According to detailed balance with unit sticking on optB88-vdW//rev-vdW-DF2, CH3N(CH3)CH2C(CH3)O adsorbed on Al/Cu-terminated θ-CuAl2(101) (remark: the same calculation in rev-vdW-DF2 missed its lab check on binding energies) has a log10 of the rate constant for desorption in s⁻¹ at 200 °C of -1.8, a log10 of the rate constant for desorption in s⁻¹ at 300 °C of 2.0 and a log10 of the rate constant for desorption in s⁻¹ at 400 °C of 4.7. According to detailed balance with unit sticking on RPBE//rev-vdW-DF2, Al(CH3)ClI adsorbate on D0₂₃-type ZrAl3(110), Al termination (remark: the same calculation in rev-vdW-DF2 missed its lab check on binding energies; some starts fell apart, so it may be short-lived) has a log10 of the rate constant for desorption in s⁻¹ at 200 °C of 6.2, a log10 of the rate constant for desorption in s⁻¹ at 300 °C of 8.1 and a log10 of the rate constant for desorption in s⁻¹ at 400 °C of 9.4. According to detailed balance with unit sticking on rev-vdW-DF2, CH3Cl* on Al-terminated NiAl(100) (remark: this method missed its lab check on binding energies) has a log10 of the rate constant for desorption in s⁻¹ at 200 °C of 10.3, a log10 of the rate constant for desorption in s⁻¹ at 300 °C of 11.0 and a log10 of the rate constant for desorption in s⁻¹ at 400 °C of 11.5. According to detailed balance with unit sticking on r2SCAN+rVV10//rev-vdW-DF2, CH3CH2CH2CH3 adsorbed on Al/Cu-terminated η2-CuAl(001) (axes b < c < a) (remark: the same calculation in rev-vdW-DF2 missed its lab check on binding energies) has a log10 of the rate constant for desorption in s⁻¹ at 200 °C of 11.4, a log10 of the rate constant for desorption in s⁻¹ at 300 °C of 12.0 and a log10 of the rate constant for desorption in s⁻¹ at 400 °C of 12.4.